Q: What does LAK on r2SCAN geometries give for an O atom (bonded to 1 Ga and 3 Zn at 1.82 to 2.07 Å) in a-InGaZnO (In:Ga:Zn = 1:1:2) (defect-free quenched configuration #7) (remark: such values missed their lab check; a learned potential made the glass)?
A: The quadrupole coupling C_Q of ¹⁷O is -2.31 MHz.

Task: estimate the LAK on r2SCAN geometries result for an O atom (bonded to 1 In, 2 Ga and 1 Zn at 1.88 to 2.22 Å) in a-InGaZnO (In:Ga:Zn = 2:3:1) (defect-free quenched configuration #3) (remark: such values missed their lab check; a learned potential made the glass).
Answer: quadrupole coupling C_Q of ¹⁷O -2.10 MHz

Task: estimate the LAK on r2SCAN geometries result for an O atom (bonded to 3 In; 3.89 Å from the defect) at an O vacancy holding two H (charge 0; as two H on metals; the missing O was bonded to 3 In; nearest metals In at 2.0 Å, In at 2.3 Å, In at 2.5 Å, Zn at 2.9 Å and In at 3.4 Å) in amorphous ternary oxide containing indium and zinc in a mole ratio of 5 to 1 (remark: such values missed their lab check; a learned potential made the glass).
Answer: quadrupole coupling C_Q of ¹⁷O 4.89 MHz

Task: estimate the r²SCAN result for an O atom (bonded to 4 In; 3.37 Å from the defect) at interstitial H (charge -1; as a hydroxyl; nearest metals In at 2.6 Å, In at 2.7 Å, In at 2.8 Å, In at 3.5 Å and In at 3.6 Å) in a-In2O3 (remark: such values missed their lab check; a learned potential made the glass; the structure isn't a minimum in HSE06; it may ionize in a larger cell; metals trap two of the electrons, and in HSE06 such forms are almost never as stable as charge +1; includes a lasting rearrangement of the glass).
Answer: quadrupole coupling C_Q of ¹⁷O 3.37 MHz and field-gradient asymmetry η 0.47

Q: What does r²SCAN give for an O atom (bonded to 4 In; 2.98 Å from the defect) at interstitial H (charge +1; as a hydroxyl; nearest metals In at 2.5 Å, In at 2.6 Å, Zn at 2.7 Å, In at 2.8 Å and Zn at 2.9 Å) in amorphous ternary oxide containing indium and zinc in a mole ratio of 2 to 1 (remark: such values missed their lab check; a learned potential made the glass)?
A: The quadrupole coupling C_Q of ¹⁷O is 3.82 MHz and the field-gradient asymmetry η is 0.19.

Q: What does HSE06 on r2SCAN geometries give for an O atom (bonded to 1 In, 2 Ga and 1 Zn; 3.03 Å from the defect) at an O vacancy holding one H (charge +1; as H on metal; the missing O was bonded to 3 In; nearest metals In at 2.1 Å, In at 2.2 Å, In at 2.6 Å, Ga at 2.7 Å and Ga at 3.2 Å) in amorphous In-Ga-Zn oxide (In:Ga:Zn = 2:1:3) (remark: such values missed their lab check; a learned potential made the glass)?
A: The quadrupole coupling C_Q of ¹⁷O is -2.19 MHz.

Task: estimate the r²SCAN result for an O atom (neighbours Ga at 1.96 Å (which has 5 O), In at 2.08 Å (6 O), In at 2.08 Å (5 O); 2.61 Å from the defect) at an O vacancy holding one H (charge +1; as H on metal; the missing O was bonded to 4 In; nearest metals In at 2.2 Å, In at 2.2 Å, In at 2.4 Å, In at 2.6 Å and In at 3.6 Å) in amorphous ternary oxide containing indium and gallium in a mole ratio of 2 to 1 (remark: such values missed their lab check; a learned potential made the glass).
Answer: quadrupole coupling C_Q of ¹⁷O 5.07 MHz and field-gradient asymmetry η 0.10

Q: What does LAK on r2SCAN geometries give for an O atom (bonded to 4 In at 2.08 to 2.28 Å) in amorphous In-Ga-Zn oxide (In:Ga:Zn = 3:1:1) (defect-free, quenched sample 8) (remark: such values missed their lab check; a learned potential made the glass)?
A: The quadrupole coupling C_Q of ¹⁷O is -1.02 MHz.

Task: estimate the LAK on r2SCAN geometries result for an O atom (bonded to 2 Ga and 2 Zn at 1.85 to 2.25 Å) in amorphous ternary oxide containing gallium and zinc in a mole ratio of 1 to 2 (defect-free quenched configuration #6) (remark: such values missed their lab check; a learned potential made the glass).
Answer: quadrupole coupling C_Q of ¹⁷O -2.44 MHz

Q: What does r²SCAN give for an O atom (bonded to 2 Ga and 1 Zn; 2.69 Å from the defect) at an O vacancy holding two H (charge 0; as two H on metals; the missing O was bonded to 1 In, 1 Ga and 1 Zn; nearest metals Ga at 1.7 Å, Zn at 2.1 Å, In at 2.2 Å, Zn at 3.4 Å and Ga at 3.5 Å) in a-InGaZnO (In:Ga:Zn = 2:1:2) (remark: such values missed their lab check; a learned potential made the glass)?
A: The quadrupole coupling C_Q of ¹⁷O is 3.01 MHz and the field-gradient asymmetry η is 0.42.

Task: estimate the LAK on r2SCAN geometries result for an O atom (bonded to 3 Ga; 3.60 Å from the defect) at an O vacancy holding two H (charge 0; as two H on metals; the missing O was bonded to 1 In and 2 Ga; nearest metals Ga at 2.0 Å, In at 2.0 Å, Ga at 2.4 Å, Ga at 3.0 Å and Ga at 3.2 Å) in amorphous In-Ga oxide (In:Ga = 1:5) (remark: such values missed their lab check; a learned potential made the glass).
Answer: quadrupole coupling C_Q of ¹⁷O 5.13 MHz

Q: What does r2SCAN with semicore states give for an O atom (bonded to 3 In and 1 Ga at 1.85 to 2.35 Å) in a-InGaZnO (In:Ga:Zn = 3:2:1) (defect-free quenched configuration #5) (remark: such values missed their lab check; a learned potential made the glass)?
A: The quadrupole coupling C_Q of ¹⁷O is -2.72 MHz.